Rb₅AgC₂O₆F₂ (space group Pm, No. 6) was studied in HSE06, where its volume equals 19.2 Å³ per atom.